Computed values

According to RPBE ΔSCF on r²SCAN+rVV10 geometries, a surface Si atom (bonded to 4 Ni and Si, and to N of the adsorbate; 0.1 Å above the adsorbate-free surface's top heavy atom; one of 2 alike) beside intact adsorbed ZrCp(NMe2)3 on clean NiSi(010) (Pnma setting, b the shortest axis) (coverage 0.44 per nm²) (remark: its lab check passed, but had no case like this; the thin slab distorts; the surface is metastable, as it has a lower form; partly dissociated, with a bond stretched by over 18%) has a Si 2p3/2 core-level binding energy relative to EF (calibrated against one experimental peak) of 99.79 eV and a ΔEB(Si 2p3/2) relative to the substrate line of 0.12 eV.
According to HSE06 ΔSCF on r²SCAN+rVV10 geometries, a surface Si atom (bonded to O and 2 Ge, and to C of the adsorbate; 1.3 Å below the adsorbate-free surface's top heavy atom) beside reacted C2H4 (inserted into a surface Ge-Si bond) on (OH + H)/Si0.5Ge0.5(100) (Si–OH and Ge–H on each dimer, alternate sides of the row) (coverage 0.82 per nm²) (remark: one random arrangement of the alloy; other products may be lower) has an EB(Si 2p3/2) (adsorbate-free surface E_vac = 0, calibrated to one experimental line) of 104.67 eV and a ΔEB(Si 2p3/2) relative to the substrate line of 0.94 eV.
At the HSE06 ΔSCF on r²SCAN+rVV10 geometries level, a Si atom (in C2H6ClSi; bonded to 2 C and Cl, and to O of the surface) of reacted SiMe2Cl2 (split into C2H6ClSi (on O) and Cl (on Hf)) on OH-terminated amorphous HfO2 (6.7 OH nm⁻²) (coverage 0.84 per nm²) (remark: its lab check passed, but had no case like this; one small patch, and a learned potential made the glass; other products may be lower) shows an EB(Si 2p3/2) (adsorbate-free surface E_vac = 0, calibrated to one experimental line) of 106.25 eV.
At the HSE06 ΔSCF on r²SCAN+rVV10 geometries level, a surface Si atom (bonded to 3 N, and to N of the adsorbate; 0.3 Å below the adsorbate-free surface's top heavy atom; one of 3 alike) beside intact adsorbed Ti(NMe2)4 on bare (0001) β-Si3N4 (coverage 0.67 per nm²) (remark: its lab check passed, but had no case like this; the surface is metastable, as it has a lower form; at best metastable, as a reacted form is lower) shows an EB(Si 2p3/2) (adsorbate-free surface E_vac = 0, calibrated to one experimental line) of 106.86 eV and a ΔEB(Si 2p3/2) relative to the substrate line of 0.04 eV.